Calculated properties

Formula & Method & E_f [eV per atom] \\
\hline
orthorhombic thulium manganite & r2SCAN+U & -3.10 \\